a bilayer of WSSe (S-W-Se from the bottom) on MoSSe (S-Mo-Se from the bottom) in AbA CaC stacking, sites lettered from the bottom, anions in capitals, strained to a common lattice by optB86b-vdW (remark: not checked against measurements; sensitive to the choice of valence shells) -> energy difference ΔE with respect to the AbA BcB stacking order 6.13 meV per unit cell, interlayer spacing d (between the facing atomic planes) 3.143 Å
disordered RuO2/Ru(0001) with 3.8 OH nm⁻², a stand-in for ruthenium's native oxide, reaction O-H* + SiMe3(NMe2) → O-SiMe3* + HNMe2 (SiMe3(NMe2) = (dimethylamino)trimethylsilane), in-plane cell area 1.57 nm² by RPBE//r²SCAN+rVV10 (remark: r2SCAN+rVV10 missed its lab check on barriers; a structure isn't fully relaxed; its electronic state is in doubt; one patch of a glass that a learned potential made; other bonds change too) -> apparent barrier (transition state vs. separated reactants) 1.23 eV
monoclinic HfO2(010) sandwiched between TiN(001) electrodes with an excess of 7.5 O atoms/nm², N atom (bonded to 6 Ti at 2.07 to 2.25 Å; 4.4 Å into the electrode from the electrode's outer plane) in a stack by r²SCAN ΔSCF (remark: atoms' shifts narrowly missed their lab check; one small model of the interface) -> N 1s core-electron binding energy (CEBE) from the Fermi level, with one-line calibration to experiment 397.05 eV, N 1s core-level shift relative to the mean binding energy inside the electrode -0.01 eV
the gas-phase dissociative electron attachment e⁻ + InMe2(NC4H8) → InMe(NC4H8) + CH3⁻, ligand: pyrrolidino by r²SCAN-D4//ωB97X-D3(BJ) (remark: not checked against measurements) -> thermochemical threshold E_th(0 K) 2.57 eV
gaseous MoO(NMe2)2, name: bis(dimethylamido)oxomolybdenum by PBE0-D3(BJ)//ωB97X-D3(BJ) (remark: not checked against measurements) -> ionization energy without geometry relaxation 6.08 eV, first adiabatic ionization energy 6.06 eV, electron affinity (adiabatic) 0.69 eV, VDE of the anion 0.79 eV
the gas-phase dissociative electron attachment e⁻ + AlEtCl2 → AlCl2 + C2H5⁻ by ωB97M-V//ωB97X-D3(BJ) (remark: not checked against measurements) -> thermochemical threshold E_th(0 K) 3.66 eV
the reaction CH3CHCH2* → CH3CHCH* + H* on Ni-terminated δ-Ni2Si(100) (axes b < a < c) by harmonic transition-state theory on optB88-vdW//rev-vdW-DF2 (remark: the same calculation in rev-vdW-DF2 missed its lab check on barriers) -> decadic logarithm of the forward rate coefficient in s⁻¹ at 200 °C 3.3, decadic logarithm of the forward rate coefficient in s⁻¹ at 300 °C 5.0, decadic logarithm of the forward rate coefficient in s⁻¹ at 400 °C 6.1, log10 of the site-normalized backward rate constant in s⁻¹ at unit coverages, 300 °C 8.9, log10 of the reactive sticking probability at 300 °C -0.7
an isolated pair of neutral Ga and Kr atoms, lowest electronic state found, the interaction energy over the bare nuclei's repulsion by scalar-relativistic r²SCAN (remark: not checked against measurements) -> screening function φ(1.2 Å) 0.00431, screening function φ(1.3 Å) 0.00319, screening function φ(1.4 Å) 0.00235, screening function φ(1.5 Å) 0.00174, screening function φ(1.6 Å) 0.00128, screening function φ(1.8 Å) 0.000710
c-In2O3, indium vacancy, charge 0, spin 1/2, on the In site with 6 O at a mean 2.19 Å, about C2 symmetry, nucleus: In with 6 O at 2.13 to 2.47 Å, 2.47 Å from the atom with the most spin, mean of 2 alike by HSE06 -> C_Q(¹¹⁵In) 217 MHz, asymmetry parameter η 0.37, integrated spin magnetization in the atom's Voronoi volume -0.001 electrons, site-projected net spin of s character (PAW sphere) -0.001 electrons, p-projected spin magnetization within the atom's PAW sphere -0.001 electrons, d-projected spin magnetization within the atom's PAW sphere 0.001 electrons
amorphous Si28B24N54C8H10 cell representing SiBCN with 8 at.% H, one He atom, at the bottleneck of one simulation cell, in a ring of 8 Si, 3 B and 11 N atoms, centered 1.95 Å from the nearest atom of the unperturbed glass, shortest contact He–H 1.99 Å by rev-vdW-DF2 on r²SCAN+rVV10 geometries (remark: not checked against measurements; the glass is a bond-switching model) -> permeation barrier (highest point on the lowest-barrier path through the glass, relative to the free gas) 0.29 eV, diffusion activation energy E_D (maximum along the most favourable pathway through the glass, measured from the most stable site) 0.35 eV
gas-phase reaction Al(CH3)2I → Al(CH3)I + CH3 by a collision-limit estimate on ωB97M(2)//PBE0-D3(BJ) with Lindemann falloff (remark: not checked against measurements) -> common logarithm of an upper bound to k in s⁻¹ at 300 °C, N2 bath gas at 100 Pa -13.4
free pair of neutral aluminum and platinum atoms, lowest electronic state found, classical scattering, repulsive part of the potential, vs. center-of-mass energy by scalar-relativistic PBE0 (remark: not checked against measurements) -> momentum-transfer cross section at 100 eV 3.88 Å², momentum-transfer cross section at 300 eV 2.42 Å², momentum-transfer cross section at 1000 eV 1.26 Å², momentum-transfer cross section at 3000 eV 0.637 Å²
dissociation of adsorbed SiHCl into adsorbed SiCl and H on Cu(111) by harmonic transition-state theory on rev-vdW-DF2 (remark: this method missed its lab check on barriers) -> decadic logarithm of the forward rate coefficient in s⁻¹ at 200 °C 11.1, decadic logarithm of the forward rate coefficient in s⁻¹ at 300 °C 11.4, decadic logarithm of the forward rate coefficient in s⁻¹ at 400 °C 11.6, log10 of the site-normalized backward rate constant in s⁻¹ at unit coverages, 300 °C 10.5
Ru2YSi2 in #139, r2SCAN lattice parameters and atomic positions by HSE06 -> product of bulk resistivity and electron mean free path for current along a, with constant mean free path 17.1 ×10⁻¹⁶ Ω m², resistivity–mean free path product for transport along c, constant-λ approximation 10.2 ×10⁻¹⁶ Ω m², resistivity × mean free path (constant MFP, based on direction-averaged conductivity) 14.0 ×10⁻¹⁶ Ω m²
gaseous Ga(CH3O)F2 by ωB97X-D3(BJ) -> electric dipole moment 2.31 D
bare C54-TiSi2(001), reaction [C5H7O2]* + Ru(tmm)(CO)3 → [C5H7O2]Ru(tmm)(CO)2* + CO (Ru(tmm)(CO)3 = tricarbonyl(trimethylenemethane)ruthenium) at a full inhibitor layer of acetylacetone (enol) (bound by Hacac → C5H7O2* + H*; 2.6 per nm²), less one molecule per cell,, 1.57 nm² cell, gas at 10 Pa by transition-state theory on r²SCAN+rVV10 (remark: not checked against measurements; an upper limit; from a constrained structure, not a true saddle; the slab has a lower form; the top may be a constrained point on the way into the layer; with estimated vibrations) -> log10(A / s⁻¹) for the reaction from the adsorbed state at 250 °C 13.1, log10(k/s⁻¹) from the adsorbed state at 250 °C -4.9
clean RuAl(110) slab, C atom (bonded to 3 H and O) of intact adsorbed SiMe3(OMe), adsorbate coverage of 1.00 per nm² by r²SCAN+rVV10 (remark: at best metastable, as a reacted form is lower) -> smallest bond length d(C–H) 1.09 Å, maximum bond distance r_max(C–H) 1.10 Å, d_C-O 1.43 Å, height relative to the topmost heavy atom of the surface before adsorption 3.0 Å
gaseous Co(CO)3 by ωB97X-D3(BJ) -> electric dipole moment 0.00 D
vapor-phase ligand metathesis of ScCl3 with SiH(CH3)3 giving ScHCl2 and SiCl(CH3)3 by PBE0-D3(BJ)//ωB97X-D3(BJ) (remark: not checked against measurements) -> reaction enthalpy ΔH_r (298 K) 106.9 kJ mol⁻¹
RhO(MeCp) adsorbed on Rh(211) by rev-vdW-DF2 -> shortest bond from adsorbate Rh to surface Rh 2.57 Å, closest C(ads)–Rh(surf) contact 2.13 Å, closest O(ads)–Rh(surf) contact 2.01 Å, longest intra-adsorbate C-C bond length 1.50 Å, longest rhodium-carbon bond length in the adsorbate 2.24 Å, Rh–O bond length in the adsorbate 2.04 Å
aqueous cleavage of the Sn-O bond of Sn(OH)3-OIn(OH)2(H2O) (a cluster model of an oxide of In, Ga, Zn or Sn, such as IGZO or ITO) by OH⁻, hydrolysis reaction, 3 additional explicit waters, etchant concentration 1 mol/L by r²SCAN-D4/SMD//B3LYP-D4 (remark: this method missed its lab check; the metal has fewer neighbors than in many solids, so may react far more easily than its film; the metal may hold too few waters; ωB97M-V's barriers on metals are below measured ones; forms with a further bridge, which can be much lower, were left out) -> effective activation Gibbs energy at 25 °C (maximum rise above the lowest preceding minimum, reactants included) 41.3 kJ mol⁻¹, per-bond log10 TST rate (rate in s⁻¹) for 1 M etchant at T = 25 °C 5.6
a-Al2O3 with W(110) top and bottom electrodes, model's 17 O atoms bonded to four Al in the amorphous Al2O3 in a stack by PBEsol on r²SCAN geometries (remark: atoms' shifts narrowly missed their lab check; one small model of the interface; the stack has a lower, rebuilt form; the shift's zero is unsure by a few tenths of an eV) -> site-averaged initial-state O 1s XPS shift relative to the mean line 3 to 5.5 Å away from the metal in amorphous Al2O3 0.27 eV, lower end of the range of initial-state O 1s XPS shifts relative to the mean line 3 to 5.5 Å away from the metal in amorphous Al2O3 -0.50 eV, max. initial-state O 1s BE shift vs. the mean BE in a-Al2O3, 3–5.5 Å from the metal 0.86 eV
the reaction Ti(NH)F3* → TiF3* + NH* on N/Ti-terminated TiN(100) by rev-vdW-DF2 (remark: this method missed its lab check) -> intrinsic activation energy of the surface step, from the adsorbed reactant 2.65 eV
Cl adsorbed on clean Ag(111), coverage 10.4 nm⁻², 0.86 nm² slab cell by r²SCAN+rVV10 (remark: a rebuilt layer, which a real surface needn't reach; from a provisional projection) -> average ICOHP of the intact Ag–Ag back bonds before surface modification, for a lifted surface Ag that binds 4 added Cl -0.67 eV, modified-surface mean ICOHP for the intact backbonds to Ag at a lifted surface Ag atom that binds 4 of the introduced Cl atoms -0.21 eV